BEEF-vdW gives tetragonal Pt5Ni4Co [P4/mmm] a DOS near EF (about ±0.2 eV) of 1.296 states/eV per atom, a spin polarization P close to the Fermi level of -52.50 % and a maximum spin magnetic moment on a single atom of 1.887 μB.